First-principles data

gas-phase reaction [Cd(OMe)2]2 → 2 Cd(OMe)2
functional: ωB97M-V//PBE0-D3(BJ)
remark: not checked against measurements
Gibbs energy of reaction at 700 K and 1 bar: 33 kJ/mol

the gas-phase reaction LaCp2(SiMe3) → LaCp2 + SiMe3
functional: ωB97M-V//PBE0-D3(BJ)
remark: not checked against measurements
Gibbs energy of reaction at 700 K and 1 bar: 100 kJ/mol

gas-phase reaction CuCp(CNMe) → CuCp + CNMe, CNMe: methyl isocyanide
functional: ωB97M-V//PBE0-D3(BJ)
remark: this method missed its lab check; unsure, as CCSD(T) disagrees
Gibbs energy of reaction at 700 K and 1 bar: 88 kJ/mol